- BHCl2 on the (321) surface of molybdenum: r2SCAN+rVV10//rev-vdW-DF2 (remark: the same calculation in rev-vdW-DF2 missed its lab check on binding energies; some starts fell apart, so it may be short-lived) harmonic free energy of adsorption at 10 Pa (200 °C) -1.51 eV, harmonic free energy of adsorption at 10 Pa (300 °C) -1.24 eV, harmonic free energy of adsorption at 10 Pa (400 °C) -0.99 eV
- WO2Cl adsorbed on Si-terminated tetragonal WSi2(112): RPBE//rev-vdW-DF2 (remark: the same calculation in rev-vdW-DF2 missed its lab check on binding energies) harmonic free energy of adsorption at 10 Pa (200 °C) -2.04 eV, harmonic free energy of adsorption at 10 Pa (300 °C) -1.74 eV, harmonic free energy of adsorption at 10 Pa (400 °C) -1.44 eV
- O3 on the (10-15) surface of ruthenium: optB88-vdW//rev-vdW-DF2 (remark: the same calculation in rev-vdW-DF2 missed its lab check on binding energies; some starts fell apart, so it may be short-lived) harmonic free energy of adsorption at 10 Pa (200 °C) -2.91 eV, harmonic free energy of adsorption at 10 Pa (300 °C) -2.68 eV, harmonic free energy of adsorption at 10 Pa (400 °C) -2.45 eV
- cyclic adsorbate CH(SiI3)CHCHCHCH on the Si termination of TiSi(210) (lattice constants a > c > b): r2SCAN+rVV10//rev-vdW-DF2 (remark: the same calculation in rev-vdW-DF2 missed its lab check on binding energies) harmonic free energy of adsorption at 10 Pa (200 °C) -0.62 eV, harmonic free energy of adsorption at 10 Pa (300 °C) -0.34 eV, harmonic free energy of adsorption at 10 Pa (400 °C) -0.05 eV
- CH(SiI3)CHCHCHCH ring adsorbed on the silicon-terminated (10-11) face of hexagonal MoSi2: r2SCAN+rVV10//rev-vdW-DF2 (remark: the same calculation in rev-vdW-DF2 missed its lab check on binding energies) harmonic free energy of adsorption at 10 Pa (200 °C) -0.19 eV, harmonic free energy of adsorption at 10 Pa (300 °C) 0.13 eV, harmonic free energy of adsorption at 10 Pa (400 °C) 0.45 eV
- atomic Cl adsorbed on Ru/Si-terminated CsCl-type RuSi(110): RPBE//rev-vdW-DF2 (remark: the same calculation in rev-vdW-DF2 missed its lab check on binding energies) harmonic free energy of adsorption at 10 Pa (200 °C) -1.56 eV, harmonic free energy of adsorption at 10 Pa (300 °C) -1.37 eV, harmonic free energy of adsorption at 10 Pa (400 °C) -1.17 eV
- TiCpCl3 adsorbed on Si-terminated C49-TiSi2(021) (axes a < c < b): r2SCAN+rVV10//rev-vdW-DF2 (remark: the same calculation in rev-vdW-DF2 missed its lab check on binding energies) harmonic free energy of adsorption at 10 Pa (200 °C) 0.58 eV, harmonic free energy of adsorption at 10 Pa (300 °C) 0.85 eV, harmonic free energy of adsorption at 10 Pa (400 °C) 1.11 eV
- AlH2(Me-amd) adsorbed on Rh(111), Me-amd: N,N'-dimethylacetamidinate: optB88-vdW//rev-vdW-DF2 (remark: the same calculation in rev-vdW-DF2 missed its lab check on binding energies; a bond is so stretched that an adsorbate may be little more than its pieces; some starts fell apart, so it may be short-lived) harmonic free energy of adsorption at 10 Pa (200 °C) -2.28 eV, harmonic free energy of adsorption at 10 Pa (300 °C) -2.03 eV, harmonic free energy of adsorption at 10 Pa (400 °C) -1.77 eV
- HF adsorbed on the Co/Si-terminated CoSi(100) surface: rev-vdW-DF2 (remark: this method missed its lab check on binding energies) harmonic free energy of adsorption at 10 Pa (200 °C) 0.69 eV, harmonic free energy of adsorption at 10 Pa (300 °C) 0.88 eV, harmonic free energy of adsorption at 10 Pa (400 °C) 1.07 eV
- CH3CCC(CH3)O adsorbed on the Co/Si-terminated CoSi2(110) surface: r2SCAN+rVV10//rev-vdW-DF2 (remark: the same calculation in rev-vdW-DF2 missed its lab check on binding energies) harmonic free energy of adsorption at 10 Pa (200 °C) -1.84 eV, harmonic free energy of adsorption at 10 Pa (300 °C) -1.52 eV, harmonic free energy of adsorption at 10 Pa (400 °C) -1.20 eV
- CO2 adsorbed on the Al/Co-terminated CoAl(110) surface: r2SCAN+rVV10//rev-vdW-DF2 (remark: the same calculation in rev-vdW-DF2 missed its lab check on binding energies; the slab's lower magnetic state isn't used) harmonic free energy of adsorption at 10 Pa (200 °C) 0.15 eV, harmonic free energy of adsorption at 10 Pa (300 °C) 0.40 eV, harmonic free energy of adsorption at 10 Pa (400 °C) 0.65 eV
- SiH4 on the (111) surface of copper: rev-vdW-DF2 (remark: this method missed its lab check on binding energies) harmonic free energy of adsorption at 10 Pa (200 °C) 0.78 eV, harmonic free energy of adsorption at 10 Pa (300 °C) 1.00 eV, harmonic free energy of adsorption at 10 Pa (400 °C) 1.22 eV
- tmeda adsorbed on Al/Ni-terminated NiAl(110), tmeda: tetramethylethylenediamine: r2SCAN+rVV10//rev-vdW-DF2 (remark: the same calculation in rev-vdW-DF2 missed its lab check on binding energies) harmonic free energy of adsorption at 10 Pa (200 °C) -0.06 eV, harmonic free energy of adsorption at 10 Pa (300 °C) 0.24 eV, harmonic free energy of adsorption at 10 Pa (400 °C) 0.53 eV
- CH3I adsorbed on the (110) facet of Al3Ta with Al as the terminating layer: rev-vdW-DF2 (remark: this method missed its lab check on binding energies) harmonic free energy of adsorption at 10 Pa (200 °C) 0.62 eV, harmonic free energy of adsorption at 10 Pa (300 °C) 0.84 eV, harmonic free energy of adsorption at 10 Pa (400 °C) 1.05 eV
- Ti(N(CH3)2)2Cl2 adsorbed on N/Ti-terminated TiN(100): rev-vdW-DF2 (remark: this method missed its lab check on binding energies) harmonic free energy of adsorption at 10 Pa (200 °C) -1.55 eV, harmonic free energy of adsorption at 10 Pa (300 °C) -1.17 eV, harmonic free energy of adsorption at 10 Pa (400 °C) -0.80 eV
- Si3H8 adsorbate on PtSi(011) with Si termination, indexed with axes b < a < c: r2SCAN+rVV10//rev-vdW-DF2 (remark: the same calculation in rev-vdW-DF2 missed its lab check on binding energies) harmonic free energy of adsorption at 10 Pa (200 °C) 0.71 eV, harmonic free energy of adsorption at 10 Pa (300 °C) 0.95 eV, harmonic free energy of adsorption at 10 Pa (400 °C) 1.19 eV